We ran transition-state theory on rev-vdW-DF2//r2SCAN+rVV10 (no better than guessing on published processes) on the initial uptake of bis(ethylbenzene)molybdenum after the inhibitor 3-hexyne (100 Pa; a layer with a one-molecule gap in each cell wherever it stays) on bare TiN(100) surface versus an amorphous Al₂O₃ surface with 7.2 OH per nm² (P_prec = 10 Pa) (remark: this method missed its lab check on sticking probabilities; first steps on ideal surfaces, not a film's selectivity; one patch of a glass that a learned potential made; the slab has a lower form; this approach missed its lab check on selectivity; uptake on Al2O3 may be too low; uptake on TiN(100) is rough) and found that its log10 of the uptake rate ratio, TiN(100) versus Al₂O₃, 150 °C is 5.6.